DFT results

compound; system; theory; remark; result
Pt(111), with a quarter layer of O in fcc hollows (2×2); etch step HCl(g) → Cl (on 1 Pt) + H (on 1 O) (HCl splitting its H-Cl bond, starting over Pt and O), 1.07 nm² cell; r2SCAN+rVV10; its electronic state is in doubt; "r(Cl-H) at the TS, bond broken 1.42 Å; lower bound for the TS imaginary mode (magnitude) 481 cm^-1"
otherwise bare Ge(001)-2×1 with one P atom paired with the first atom in its dimer; reaction Cl* + H* → HCl(g) (recombinative desorption) at neighbouring atoms of two dimers in one row (Ge-Cl and Ge-H), slab model with a 2.56 nm² lateral cell; r2SCAN+rVV10; -; "TS distance between the Cl and H atoms that become bonded 1.39 Å; d(Ge–H) at the TS (bond cleaved) 2.17 Å; d(Ge–Cl) at the TS (bond cleaved) 2.67 Å; lower bound on the imaginary mode frequency at the first-order saddle point 151 cm^-1"